Simulation summary

When triclinic Ba16 S32 Sn7 Ti1 (space group P1) is calculated with r2SCAN+rVV10, the mass per unit volume is 4.26 g cm⁻³, the energy relative to the most stable decomposition products is 2 meV per atom and the cohesive energy per atom is 4.65 eV/atom.
We ran DFT-r2SCAN on rhombohedral Al1 O3 Sb1 (space group R3m) and found that its mass per unit volume is 5.74 g cm⁻³, its energy relative to the most stable decomposition products is 139 meV per atom and its cohesive energy per atom is 5.15 eV/atom.
When Tl2Ti2O7 (space group Fd-3m) is calculated with DFT-r2SCAN, the mass per unit volume is 7.87 g cm⁻³, the energy relative to the most stable decomposition products is 85 meV per atom, the cohesive energy per atom is 5.13 eV/atom and the DOS(EF) is 0.03 per eV per atom.
We ran DFT-r2SCAN on ThB2C (space group R-3m) and found that its mass per unit volume is 8.89 g cm⁻³, its energy relative to the most stable decomposition products is -6 meV per atom, its cohesive energy per atom is 7.08 eV/atom and its DOS(EF) is 0.17 per eV per atom.
When tetragonal Ca2 La1 N1 Sn1 (space group P4/mmm) is calculated with DFT-r2SCAN, the mass per unit volume is 4.77 g cm⁻³, the energy relative to the most stable decomposition products is -84 meV per atom, the cohesive energy per atom is 4.38 eV/atom and the DOS(EF) is 0.03 per eV per atom.
When CsAs3O8 (space group C2/c) is calculated with r2SCAN+rVV10, the mass per unit volume is 4.64 g cm⁻³, the energy relative to the most stable decomposition products is -55 meV per atom and the cohesive energy per atom is 4.24 eV/atom.
When tetragonal N1 V2 (space group P4₂/mnm) is calculated with DFT-r2SCAN, the mass per unit volume is 6.07 g cm⁻³, the cohesive energy per atom is 5.71 eV/atom and the DOS(EF) is 0.859 per eV per atom. Experiment gives N1 V2 (P-31m) a density of 5.99 g/cm³.
We ran DFT-r2SCAN on CaMn2Bi2 (space group P-3m1) and found that its mass per unit volume is 6.69 g cm⁻³, its energy relative to the most stable decomposition products is -12 meV per atom and its cohesive energy per atom is 3.04 eV/atom.
When monoclinic Hg1 I2 O2 Pb2 (space group C2/m) is calculated with r2SCAN+rVV10, the mass per unit volume is 8.34 g cm⁻³, the energy relative to the most stable decomposition products is -35 meV per atom and the cohesive energy per atom is 3.13 eV/atom.
We ran r2SCAN+rVV10 on SiAs4Se8 (space group F-43m) and found that its mass per unit volume is 4.91 g cm⁻³, its energy relative to the most stable decomposition products is 49 meV per atom and its cohesive energy per atom is 3.15 eV/atom.
We ran DFT-r2SCAN on monoclinic Al8 Li1 Mn2 (space group Cm) and found that its mass per unit volume is 3.39 g cm⁻³, its energy relative to the most stable decomposition products is 40 meV per atom, its cohesive energy per atom is 3.51 eV/atom and its DOS(EF) is 0.44 per eV per atom.
We ran DFT-r2SCAN on monoclinic Al1 Cu11 La1 (space group C2/m) and found that its mass per unit volume is 8.11 g cm⁻³, its energy relative to the most stable decomposition products is 40 meV per atom, its cohesive energy per atom is 3.98 eV/atom and its DOS(EF) is 0.33 per eV per atom.
When SrCaSn (space group Pnma) is calculated with optB86b-vdW, the mass per unit volume is 4.01 g cm⁻³ and the energy relative to the most stable decomposition products is -32 meV per atom.
We ran DFT-r2SCAN on orthorhombic Mg1 S3 Zn2 (space group Cmc2₁) and found that its mass per unit volume is 3.38 g cm⁻³, its energy relative to the most stable decomposition products is 16 meV per atom and its cohesive energy per atom is 3.44 eV/atom.
When cubic Na1 Zr63 (space group Im3̄m) is calculated with MS2, the mass per unit volume is 6.59 g cm⁻³ and the DOS(EF) is 1.58 per eV per atom.
When orthorhombic S1 Sc2 Zn1 (space group Cmcm) is calculated with r2SCAN+rVV10, the mass per unit volume is 4.25 g cm⁻³, the energy relative to the most stable decomposition products is 22 meV per atom, the cohesive energy per atom is 4.56 eV/atom and the DOS(EF) is 0.58 per eV per atom.
We ran r2SCAN+rVV10 on chalcopyrite AgInS2 (space group I-42d) and found that its mass per unit volume is 4.91 g cm⁻³, its energy relative to the most stable decomposition products is -11 meV per atom and its cohesive energy per atom is 3.53 eV/atom. As measured, it has a density of 5 g/cm³ (chalcopyrite, low-temperature form).
We ran vdW-DF-cx on orthorhombic As1 S6 Sb3 (space group Pmc2₁) and found that its mass per unit volume is 4.57 g cm⁻³ and its energy relative to the most stable decomposition products is 7 meV per atom.
When cubic Mn1 Pt12 Ta3 (space group Im3̄m) is calculated with DFT-r2SCAN, the mass per unit volume is 19.68 g cm⁻³, the energy relative to the most stable decomposition products is 41 meV per atom, the cohesive energy per atom is 6.64 eV/atom and the DOS(EF) is 0.37 per eV per atom.
We ran DFT-r2SCAN on Hf36CuSi17C18 (space group P-6m2) and found that its mass per unit volume is 10.70 g cm⁻³, its energy relative to the most stable decomposition products is 133 meV per atom, its cohesive energy per atom is 7.07 eV/atom and its DOS(EF) is 0.38 per eV per atom.
When Mn2Pd5Au5 (space group C2/m) is calculated with DFT-r2SCAN, the mass per unit volume is 14.10 g cm⁻³, the energy relative to the most stable decomposition products is 9 meV per atom, the cohesive energy per atom is 3.95 eV/atom and the DOS(EF) is 0.29 per eV per atom.
We ran DFT-r2SCAN on monoclinic O5 Sr2 Y2 (space group C2/m) and found that its mass per unit volume is 4.98 g cm⁻³, its energy relative to the most stable decomposition products is 55 meV per atom and its cohesive energy per atom is 6.31 eV/atom.
When orthorhombic La2 Ni1 S1 (space group Cmcm) is calculated with r2SCAN+rVV10, the mass per unit volume is 6.27 g cm⁻³, the energy relative to the most stable decomposition products is 52 meV per atom, the cohesive energy per atom is 5.42 eV/atom and the DOS(EF) is 0.70 per eV per atom.
When Bi3InS6 (space group P21/m) is calculated with r2SCAN+rVV10, the mass per unit volume is 6.12 g cm⁻³, the energy relative to the most stable decomposition products is 21 meV per atom and the cohesive energy per atom is 3.39 eV/atom.